Computed values

When an O atom (bonded to 1 In and 2 Ga; 2.76 Å from the defect) at an O vacancy (charge 0; the missing O was bonded to 1 Ga and 2 Zn; nearest metals Zn at 1.4 Å, Zn at 1.6 Å, Ga at 1.6 Å, Zn at 3.5 Å and Ga at 3.6 Å) in low-density amorphous InGaZnO4 (5.24 g/cm³) is calculated with LAK on r²SCAN geometries (remark: such values missed their lab check; a learned potential made the glass), the ¹⁷O quadrupolar coupling constant C_Q is 4.95 MHz.